First-principles data

According to r²SCAN on r²SCAN+rVV10 geometries, reacted MoF6 (split into F5Mo (on O and W) and F (on W)) on W(110), with half a layer of O in threefold hollows (2×1) (coverage 0.88 per nm²) (remark: other products may be lower) has a work function with the adsorbate of 5.72 eV. At the r²SCAN on r²SCAN+rVV10 geometries level, intact adsorbed CoCp(CO)2 on adsorbate-free Al(111) (surface concentration Γ = 0.91 nm⁻²) (remark: partly dissociated, with a bond stretched by over 18%) shows a work function with the adsorbate of 4.25 eV.